Calculated properties

second TS in the aqueous Si-O bond-breaking reaction between H<sub>3</sub>PO<sub>4</sub> and the Si(OH)<sub>2</sub>F-OSiH<sub>3</sub> cluster model of SiO<sub>2</sub>, 4 further explicit waters, etchant at 1 mol/L, associative path; at this point: Si-O breaks and H transfer
functional: ωB97M-V/SMD//B3LYP-D4
Si-O Wiberg bond order (bond to the leaving group): 0.20
intrinsic atomic orbital charge on the central Si: 1.96 e
intrinsic atomic orbital charge on the leaving O: -0.89 e